First-principles data

DFT-HSE06 run on tetragonal NdAgIn3 (I4mm) finished: average DOS within approximately ±0.2 eV of the Fermi level = 0.227 states/eV per atom, spin polarisation near the Fermi level = 10.08 %, largest atomic spin magnetic moment = 3.097 Bohr magnetons
BLYP run on tetragonal La2RhPt3Sn4 (P-4m2), at 6 GPa finished: average DOS within approximately ±0.2 eV of the Fermi level = 0.658 states/eV per atom
DFT-PBEsol run on Co2Ag2Sn3 (Amm2) finished: average DOS within approximately ±0.2 eV of the Fermi level = 0.874 states/eV per atom, spin polarisation near the Fermi level = -49.76 %, largest atomic spin magnetic moment = 0.709 Bohr magnetons
r2SCAN-L run on tetragonal TlBi (I4/m) finished: average DOS within approximately ±0.2 eV of the Fermi level = 0.587 states/eV per atom
DFT-HSE06 run on trigonal BaYCu2Pb2 (P-3m1) finished: average DOS within approximately ±0.2 eV of the Fermi level = 0.354 states/eV per atom
DFT (LDA) run on NbW2Pt2Al4 (C222), at 4 GPa (remark: doubtful: the average over energy may be far from the value at the Fermi level itself, and can even change the other way) finished: average DOS within approximately ±0.2 eV of the Fermi level = 0.704 states/eV per atom
DFT-r2SCAN run on SmAuO2 (R-3m) finished: average DOS within approximately ±0.2 eV of the Fermi level = 1.194 states/eV per atom, Fermi velocity averaged over the Fermi surface = 0.515 10⁵ m/s, spin polarisation near the Fermi level = 100 %, largest atomic spin magnetic moment = 4.909 Bohr magnetons
HSEsol run on hexagonal Ta2RuC (P6_3/mmc), at 15 GPa finished: average DOS within approximately ±0.2 eV of the Fermi level = 0.430 states/eV per atom
rSCAN run on hexagonal Pd3C (P6_322) finished: average DOS within approximately ±0.2 eV of the Fermi level = 0.392 states/eV per atom
BEEF-vdW run on cubic UNi4Al (F-43m), +3% biaxial strain in the (001) plane (remark: doubtful: the average over energy may be far from the value at the Fermi level itself, and can even change the other way) finished: average DOS within approximately ±0.2 eV of the Fermi level = 1.714 states/eV per atom
DFT-HSE06 run on L12 HfIr3 finished: average DOS within approximately ±0.2 eV of the Fermi level = 0.481 states/eV per atom, Fermi velocity averaged over the Fermi surface = 6.158 10⁵ m/s, G_VRH = 193.0 GPa, VRH Young's modulus = 479.0 GPa, c11 = 492.8 GPa, c12 = 216.2 GPa
r2SCAN+SOC run on trigonal Zr4Nb5 (P-3m1), on the lattice of Ta4Nb5 finished: average DOS within approximately ±0.2 eV of the Fermi level = 1.618 states/eV per atom
DFT (LDA) run on Ag2In2GaSn3 (C222), +1% biaxial strain in the (100) plane (remark: doubtful) finished: average DOS within approximately ±0.2 eV of the Fermi level = 0.340 states/eV per atom
MS-PBEl run on orthorhombic Y2Au3Si (Pmm2), +1.5% biaxial strain in the (100) plane finished: average DOS within approximately ±0.2 eV of the Fermi level = 0.432 states/eV per atom
DFT-r2SCAN run on orthorhombic Zr3MoRu2Si3 (Amm2), -1.5% uniaxial strain along [001] (remark: doubtful: the average over energy may be far from the value at the Fermi level itself, and can even change the other way) finished: average DOS within approximately ±0.2 eV of the Fermi level = 0.335 states/eV per atom
WC run on Zr4VC4 (I4/m) finished: average DOS within approximately ±0.2 eV of the Fermi level = 0.516 states/eV per atom, spin polarisation near the Fermi level = 9.66 %, largest atomic spin magnetic moment = 0.427 Bohr magnetons